Computed values

| Crystal | Symmetry | Theory | Result |
|---|---|---|---|
| monoclinic Na3Sc2MoO6 | No. 12 | r²SCAN+U | electron mass (along b) 1.1 m_e; electron mass (along a) 1.1 m_e |
| tetragonal Ca3Mn2O6 | No. 139 | r²SCAN+U | magnetic moment 0.00 μB per atom |
| tetragonal Mg4Ni3In8 | No. 115 | DFT-r2SCAN | interband ε2 (0.5 eV) 168; interband ε2 (0.75 eV) 79; interband ε2 (1 eV) 49; interband ε2 (1.25 eV) 32; interband ε2 (1.5 eV) 25; interband ε2 (2 eV) 16 |
| monoclinic K2CoPt2O6 | No. 12 | r²SCAN+U | formation energy -1.24 eV per atom |
| orthorhombic CsPtWO6 | No. 74 | DFT-r2SCAN | volume 14.9 Å³ per atom |
| Cu6Ag | Immm | DFT-r2SCAN | permittivity at 633 nm (ε1) -11; permittivity at 633 nm (ε2) 7.7 |
| orthorhombic ScPdCu | No. 63 | DFT-r2SCAN | plasma frequency 4.56 eV; rms Fermi velocity 4.52 ×10⁵ m/s; resistivity times mean free path 12.2 ×10⁻¹⁶ Ω m²; lowest plasma frequency 4.07 eV; highest plasma frequency 5.15 eV; resistivity times mean free path along best axis 11.0 ×10⁻¹⁶ Ω m² |
| orthorhombic Y2ScPdGa3Ge2 | No. 38 | DFT-r2SCAN | interband ε2 (3 eV) 18; interband ε2 (5 eV) 8.5 |
| Li3MnTeO6 | C2 | DFT-HSE06 | sizes of the largest moments within atomic spheres (Mn) 3.32 μB |
| BaPt2S3 | P41212 | DFT-r2SCAN | calculated least direct gap with spin-orbit coupling 1.62 eV |
| orthorhombic La3InO6 | No. 36 | DFT-r2SCAN | electrons per atom (filled shells, In 5p) 0.7; band centre from the valence band top (filled shells, In 5p) -2.22 eV; electrons per atom (filled shells, O 2p) 4.8; band centre from the valence band top (filled shells, O 2p) -1.24 eV |
| monoclinic CaNbF6 | No. 5 | DFT-r2SCAN | site moments (Nb) 0.49 μB |